Simulation summary

According to r2SCAN, Al7CsGe2Si9Th6 (P-6m2, hexagonal) has an energy above the convex hull of competing phases of -6 meV/atom, an atomization energy per atom of 4.94 eV/atom and a density of states at the Fermi energy of 0.41 per eV per atom.